Computed values

- zinc tungstate (010) (wolframite structure) with a chromium(110) overlayer: r²SCAN+rVV10 film–substrate separation 1.27 Å
- Ir(111) on YVO4(110) (zircon structure): r²SCAN+rVV10 film–substrate separation 1.81 Å
- titanium carbide (110) (rock salt structure) with a titanium nitride (001) overlayer: r²SCAN+rVV10 film–substrate separation 2.14 Å
- zinc metatitanate (10$\bar{1}$4) (ilmenite structure) with a rhodium(001) overlayer: r²SCAN+rVV10 film–substrate separation 1.48 Å
- K-ended potassium magnesium fluoride (001) (cubic perovskite structure) with a chromium(110) overlayer: r²SCAN+rVV10 film–substrate separation 2.76 Å
- lanthanum oxide (0001) (A-type sesquioxide structure) with a nickel monoaluminide (110) overlayer: r²SCAN+rVV10 film–substrate separation 2.07 Å
- strontium hafnate (001) (orthorhombic perovskite structure) with an indium(101) overlayer: r²SCAN+rVV10 film–substrate separation 2.35 Å
- Rh(111) on HfO2(110) (polar orthorhombic hafnia structure): r²SCAN+rVV10 film–substrate separation 2.09 Å